Computed values

CrAg3 (space group Pm-3m) | TM | volume per atom: 17 Å³ per atom
MgPtGa (space group P63/mmc) | HSE06 hybrid DFT | computed band-gap energy: 0.0 eV
PdNi$_{3}$PtY (space group Imma) | DFT (PBEsol) | electronic density of states near the Fermi level (within about 0.4 eV): 1.031 states/eV per atom
C10F8 (space group P21/c), at 0.5 GPa | revPBE0 | computed direct band gap: 4.745 eV
HgSb$_{2}$SeSCl$_{2}$ (space group Cm), under biaxial strain of -2% in the (100) plane | r2SCAN meta-GGA | volume per atom: 28 Å³ per atom
Zn$_{2}$Au$_{2}$Pd (space group R-3m) | HSE06 hybrid DFT | electronic density of states near the Fermi level (within about 0.2 eV): 0.171 states/eV per atom
CoNi$_{4}$La (space group Cmmm) | BLYP (remark: doubtful: it includes the strain energy of another functional's geometry) | formation enthalpy: -0.2 eV atom⁻¹; vs experimental value: CoNi4La (CaCu5 type, P6/mmm): formation enthalpy = -147.3 kJ/mol (298 K)
Al$_{6}$NiCoRh$_{4}$ (space group C2/m) | r2SCAN meta-GGA | bulk elastic modulus: 203 GPa
Ru$_{6}$TaTi$_{5}$ (space group Cmmm) | PET-OMat-S (machine-learned potential) | modulus of rigidity (Hill average): 106.6 GPa | Young's modulus E in the Hill approximation: 273.8 GPa | ν (Hill average): 0.284 | isotropic aggregate V$_{P}$: 6.081 km/s | transverse elastic wave velocity in the polycrystal: 3.340 km/s | Debye temperature Θ$_{D}$ from the average sound velocity: 450.8 K
C10H6Tl2F4N4 (space group C2/m), at 1 GPa | DFT-LDA (remark: doubtful) | hole conductivity effective mass (directional harmonic mean): 2.255 m_0
Cd2SnSiAs4 (space group I-42m) | PET-MAD-S 1.6 (machine-learned potential) | volume per atom: 26 Å³ per atom
Au$_{5}$AgP (space group P4/mmm), lattice fixed to that of MgAu$_{5}$P | PET-OMat-S (machine-learned potential) | C$_{44}$: 14.81 GPa | ν (Hill average): 0.434 | isotropic aggregate V$_{P}$: 3.000 km/s | transverse elastic wave velocity in the polycrystal: 1.026 km/s | Debye temperature Θ$_{D}$ from the average sound velocity: 132.0 K
titania (space group Ama2), lattice fixed to that of GeO$_{2}$ | DFT (PBEsol) | strong-absorption onset (α = 10 μm⁻¹): 4.172 eV | R at 589 nm: 13.13 % | 589 nm refractive index: 2.136 | absorption index k at 589 nm: 0.000 | 193 nm refractive index: 2.067 | absorption index k at 193 nm: 1.138; vs experimental value: unstrained TiO2 (phase not stated): refractive index = 2.71 (polymorph)
GaZn$_{2}$Y$_{3}$ (space group P-3m1) | DFT (PBEsol) (remark: without LO-TO splitting) | top zone-centre optical mode: 174 cm-1
Ni$_{3}$Pt$_{4}$CoSi$_{4}$ (space group Pm), under biaxial strain of +3% in the (001) plane | SevenNet-0 (machine-learned potential) | volume per atom: 13 Å³ per atom
GeSe (space group P63/mmc), +2.4% biaxial strain in the (10-10) plane, other dimensions held | DFT-LDA | electronic density of states near the Fermi level (within about 0.2 eV): 0.234 states/eV per atom | mean carrier speed at the Fermi energy: 4.997 10⁵ m/s | E$_{strained}$ − E$_{unstrained}$: 11.66 meV atom⁻¹ | mean in-plane stress (negative in compression): 3.527 GPa